Simulation summary

r2SCAN+rVV10 predicts that BiNiSe (P2_13, cubic) has a maximum local moment m_max of 0.08 μ_B, a saturation magnetisation μ_0M_s of 0.02 T, a magnitude of the spin polarisation P at the Fermi energy of 21 % and a ferromagnetic stabilization energy relative to the lowest competing magnetic order of 0.0 meV per magnetic atom. r2SCAN predicts that FeGa2 (I4/mmm, tetragonal) has a maximum local moment m_max of 1.71 μ_B, a saturation magnetisation μ_0M_s of 0.00 T, a magnitude of the spin polarisation P at the Fermi energy of 0.0 % and a ferromagnetic stabilization energy relative to the lowest competing magnetic order of -128 meV per magnetic atom.